Compound & Space group & Case & Theory & Largest shift of a host atom [Å] \\
\hline
CoRh & P-6m2 & N_i⁰ defect, 36 atoms per supercell & DFT-PBE & 0.123 \\
IrSi2 & Fm-3m & N_i⁰ defect, 48 atoms per supercell & DFT-r2SCAN & 0.593 \\
CaF2 & I4/mmm & neutral H interstitial, under +1.5% of biaxial strain in the (001) plane, 24-atom cell & DFT-PBEsol & 0.024 \\
Cd2SiMoO7 & Cm & Va_O⁰ defect (site 5 of 5), 33 atoms per supercell & DFT-PBEsol & 0.374 \\
HfZrTiGeO8 & I-4 & neutral O vacancy (next to 1 Ge), 24-atom cell & DFT-PBEsol & 0.323 \\
TiZrHf2O8 & Pmm2 & Cu_i⁰ defect, 24 atoms per supercell & DFT-PBE & 0.095 \\
BiAgCs2F6 & Fm-3m & H_i⁰ defect, 30 atoms per supercell & DFT-r2SCAN & 2.158 \\
ZrHf3O8 & P-4m2 & Va_O⁰ defect (site 1 of 4), 48 atoms per supercell & DFT-PBEsol & 0.100 \\
GaAs & - & Li_i⁰ defect, 32 atoms per supercell & DFT-r2SCAN & 0.060 \\
tetragonal GeS2 & I-42d & neutral Li interstitial, 30-atom cell & DFT-PBEsol & 0.161 \\
NbO2 & I4_1/a & O_i⁰ defect, 24 atoms per supercell & DFT-PBEsol & 1.161 \\
Cd4S3Se & P3m1 & S_i⁰ defect, 32 atoms per supercell & DFT-PBE & 1.161 \\
AlGa4As5 & Cm & As_i⁰ defect, 30 atoms per supercell & DFT (LDA) & 1.302 \\
Cu4NH & P-42m & neutral Li interstitial, under +1.2% of biaxial strain in the (001) plane, 24-atom cell & DFT-PBEsol & 0.612 \\
BiSb3S3Te3 & P1 & Sb_i⁰ defect, 30 atoms per supercell & PBE+D3(BJ) & 0.963 \\
TaTiSr2O6 & P4/mmm & H_i⁰ defect, 30 atoms per supercell & DFT-r2SCAN & 0.227 \\